Simulation summary

At the r2SCAN and r2SCAN+rVV10 level, Nb2S9 (P-1) shows a maximum polar-mode LO frequency ω_LO of 556 1/cm. According to r2SCAN+rVV10 and HSE06, K3Pb2Cl8 (P-1) has a maximum polar-mode LO frequency ω_LO of 220 1/cm. At the r2SCAN and HSE06 level, AgB2S4O16 (P-1) shows a maximum polar-mode LO frequency ω_LO of 1413 1/cm. According to r2SCAN and r2SCAN+rVV10, 1T-GeI2 has a maximum polar-mode LO frequency ω_LO of 188 1/cm.